| Compound | Symmetry | System | Theory | Remark | Result |
|---|---|---|---|---|---|
| rhombohedral Sb(0001) surface | R-3m | 7.4 Å film | DFT-PBEsol | doubtful | N(E) within ~0.2 eV of EF 0.089 states/eV per atom |
| Fe(111) surface | Fm-3m | 17.7 Å film | DFT-PBEsol | doubtful | N(E) within ~0.2 eV of EF 1.805 states/eV per atom |
| Ge3C(11-20) surface | R3m | 5.5 Å film | DFT-r2SCAN | - | N(E) within ~0.2 eV of EF 0.443 states/eV per atom |
| ScGa3C3(11-20) surface | P-6m2 | 5.1 Å film | r2SCAN+D3(BJ) | - | N(E) within ~0.2 eV of EF 0.131 states/eV per atom |
| Pd | - | (111) film, about 11 Å thick, with Ni for the outermost Pd | DFT (LDA) | - | N(E) within ~0.2 eV of EF 2.022 states/eV per atom; spin polarisation near the Fermi level -65.43 %; highest spin moment of any atom 0.881 μ_B |
| bcc Au(110) surface | - | 11.5 Å film | PBE+rVV10L | - | N(E) within ~0.2 eV of EF 0.305 states/eV per atom |
| TaNbN2 | P-6m2 | (11-20) surface, 8.8 Å film | DFT-PBEsol | - | N(E) within ~0.2 eV of EF 0.487 states/eV per atom |
| Ti2PBr | P-6m2 | (11-20) surface, 10.1 Å film | vdW-DF2 | - | N(E) within ~0.2 eV of EF 0.852 states/eV per atom |